Computed values

At the DFT (PBE) level, a 2D sheet of HfVS4 in P2/m, No. 10 (2 layers) shows a net magnetic moment of 0.17 μB per atom. At the LDA+U level, the (11-20) surface of CuCrS2 in R3m, No. 160 (7.0 Å film) shows a net magnetic moment of 0.75 μB per atom.